NiSn(BO3)2 [No. 148]
functional: r2SCAN, at 300 K with vibrations
r2SCAN volume at 300 K including vibrational effects: 9.54 Å^3/atom